Calculated properties

[PW6B95-D3(BJ)//ωB97X-D3(BJ)] the gas-phase abstraction RhCl(CO)2 + GeH3 → Rh(CO)2 + GeH3Cl (remark: the same calculation in ωB97M-V missed its lab check on transition metals' reaction enthalpies): ΔrH(298 K) = -57.3 kJ mol⁻¹
[PW6B95-D3(BJ)//ωB97X-D3(BJ)] the gas-phase insertion SiH(CH3)3 + SiCl2 → CH3Si(CH3)2SiHCl2: ΔrH(298 K) = -141.6 kJ mol⁻¹
[PW6B95-D3(BJ)//ωB97X-D3(BJ)] the gas-phase abstraction Ir(EtCp)(CO)2 + NH2 → Ir(cyclo[C(CHCH3)CHCHCHCH])(CO)2 + NH3 (remark: the same calculation in ωB97M-V missed its lab check on transition metals' reaction enthalpies): ΔrH(298 K) = -84.3 kJ mol⁻¹
[ωB97M-V//ωB97X-D3(BJ)] the gas-phase oxygen transfer Ir(hfac)(CO)2 + N2O → IrO(hfac)(CO)2 + N2, hfac: hexafluoroacetylacetonate (remark: this method missed its lab check on transition metals' reaction enthalpies): ΔrH(298 K) = 18.2 kJ mol⁻¹, reaction Gibbs energy ΔrG at 100 °C and 1 bar = 13.0 kJ mol⁻¹, reaction Gibbs energy ΔrG at 200 °C and 1 bar = 11.6 kJ mol⁻¹, reaction Gibbs energy ΔrG at 300 °C and 1 bar = 10.1 kJ mol⁻¹, reaction Gibbs energy ΔrG at 400 °C and 1 bar = 8.6 kJ mol⁻¹
[ωB97M-V//ωB97X-D3(BJ)] gas-phase reaction Rh(hfac)(CO)2 + HCOOH → Rh(HCOO)(CO)2 + Hhfac, Hhfac: hexafluoroacetylacetone (enol), hfac: hexafluoroacetylacetonate (remark: this method missed its lab check on transition metals' reaction enthalpies): ΔrH(298 K) = 52.3 kJ mol⁻¹, reaction Gibbs energy ΔrG at 100 °C and 1 bar = 45.5 kJ mol⁻¹, reaction Gibbs energy ΔrG at 200 °C and 1 bar = 43.2 kJ mol⁻¹, reaction Gibbs energy ΔrG at 300 °C and 1 bar = 40.7 kJ mol⁻¹, reaction Gibbs energy ΔrG at 400 °C and 1 bar = 38.2 kJ mol⁻¹
[CCSD(T)//ωB97X-D3(BJ)] the gas-phase protolysis W(OH)Cl4 + H2O → W(OH)2Cl3 + HCl (remark: the same calculation in ωB97M-V missed its lab check on transition metals' reaction enthalpies; strong spin-orbit coupling is left out): ΔrH(298 K) = -9.2 kJ mol⁻¹
[PBE0-D3(BJ)//ωB97X-D3(BJ)] reaction Ta(CH3O)5(g) + SiH3N(CH3)2(g) → Ta(N(CH3)2)(CH3O)4(g) + SiH3OCH3(g) (ligand exchange) (remark: not checked against measurements): ΔrH(298 K) = 8.0 kJ mol⁻¹
[r2SCAN-D4//ωB97X-D3(BJ) (ωB97X-V for some structures)] the gas-phase oxidative addition Ru(cymene) + HF → RuH(cymene)F, cymene: p-cymene (remark: the same calculation in ωB97M-V missed its lab check on transition metals' reaction enthalpies): ΔrH(298 K) = -210.1 kJ mol⁻¹